Simulation summary

PBE+D3(BJ) gives PtS4Sn [C2/m] ([001] axis strained uniaxially by +1.5%) a maximum first-shell Sn–neighbour separation r_max of 2.588 Å and a mean ε_trans of -0.570 %. GGA-PBEsol predicts that ordered Sn0.25Si0.75C [Amm2] ([100] axis strained uniaxially by +0.8%) has a maximum first-shell Sn–neighbour separation r_max of 2.109 Å and a mean ε_trans of -0.146 %. GGA-PBE predicts that Ag11CuSn4 [Amm2] (+0.8% isotropic strain within the (001) plane) has a maximum first-shell Sn–neighbour separation r_max of 3.119 Å and a strain component in the direction normal to (001) of -1.125 %. r²SCAN gives ordered Sn0.5GeSi1.5N4 [C2] (-1.6% isotropic strain within the (001) plane) a maximum first-shell Sn–neighbour separation r_max of 1.981 Å and a strain component in the direction normal to (001) of 0.996 %. r²SCAN+D3(BJ) gives TaSnPt2Te8 [P2/m] (+0.75% biaxial strain in the (001) plane) a maximum first-shell Sn–neighbour separation r_max of 2.968 Å and a strain component in the direction normal to (001) of -0.606 %. GGA-PBE predicts that ordered Mg0.25Zn0.75Sn0.5Si0.5N2 [C2] ([100] axis strained uniaxially by +1.2%) has a maximum first-shell Sn–neighbour separation r_max of 2.087 Å and a mean ε_trans of -0.340 %. GGA-PBE predicts that CuSn4 [Ccce] (-1.5% isotropic strain within the (010) plane) has a maximum first-shell Sn–neighbour separation r_max of 3.358 Å and a strain component in the direction normal to (010) of 0.781 %. GGA-PBEsol gives CGe5Si5Sn [Pm] ([100] axis strained uniaxially by +1%) a maximum first-shell Sn–neighbour separation r_max of 2.222 Å and a mean ε_trans of -0.256 %.